DFT results

Cs2SnPbSe6 (P1) was studied in HSEsol (remark: doubtful: it includes the strain energy of another functional's geometry), where its energy of mixing from CsSnSe3 and CsPbSe3 in the P-1 structure equals 18.80 meV/atom.